First-principles data

compound, symmetry, theory, formation energy from the elements [eV atom⁻¹]
SnMoSe3Te, Pm, rev-vdW-DF2, -0.20
MgPb3Se2Te2, R3m, GGA-PBEsol, -0.57